Computed values

Sc2NbVO7 in Cm by HSE06 hybrid DFT => ΔHf -3.20 eV atom⁻¹
SrAuZn2Ge in I4mm by OFR2 (remark: doubtful: it includes the strain energy of another functional's geometry) => ΔHf -0.50 eV atom⁻¹
Zr2Sn in I4/mmm by rSCAN (remark: doubtful: it includes the strain energy of another functional's geometry) => ΔHf -0.47 eV atom⁻¹
Ba3Lu2O7 in I4/mmm by DFT-LDA (remark: doubtful: it includes the strain energy of another functional's geometry) => ΔHf -3.13 eV atom⁻¹